First-principles data

- antifluorite diberyllium boride (Fm-3m, #225): time-dependent LDA main peak position of the TDDFT energy-loss function 20.1 eV
- alpha-LiAlO2 (R-3m): time-dependent LDA main peak position of the TDDFT energy-loss function 23.9 eV
- NaEuPt₆B₂ (P6/mmm, #191): time-dependent LDA main peak position of the TDDFT energy-loss function 29.7 eV
- lithium aluminum disulfide (R-3m, #166): time-dependent r2SCAN main peak position of the TDDFT energy-loss function 19.4 eV
- lithium sulfide (Fm-3m, #225): time-dependent LDA main peak position of the TDDFT energy-loss function 17.3 eV
- RhBe (Pm-3m): time-dependent LDA main peak position of the TDDFT energy-loss function 25.8 eV
- Mo₃Rh (Pm-3n, #223): time-dependent LDA main peak position of the TDDFT energy-loss function 25.3 eV
- rutile CrO2 (P42/mnm): time-dependent LDA main peak position of the TDDFT energy-loss function 28.6 eV
- Rh2B3 (P63/mmc): time-dependent LDA main peak position of the TDDFT energy-loss function 26.8 eV
- Li₂MgSiS₄ (Pna2₁, #33): time-dependent r2SCAN main peak position of the TDDFT energy-loss function 18.0 eV
- platinum monoboride (P-3m1, #164): time-dependent LDA main peak position of the TDDFT energy-loss function 29.7 eV
- beta-thorium tetrachloride: time-dependent LDA main peak position of the TDDFT energy-loss function 25.3 eV
- elpasolite Cs₂NaYI₆: time-dependent LDA main peak position of the TDDFT energy-loss function 17.4 eV
- uranium nitride (R-3m, #166): time-dependent LDA main peak position of the TDDFT energy-loss function 34.7 eV
- Ba2Rh3Ir2B4 (Fmmm): time-dependent LDA main peak position of the TDDFT energy-loss function 27.1 eV
- lithium borocarbide (P6₃/mmc, #194): time-dependent LDA main peak position of the TDDFT energy-loss function 23.7 eV
- NpRh₃ (Pm-3m, #221): time-dependent LDA main peak position of the TDDFT energy-loss function 32.0 eV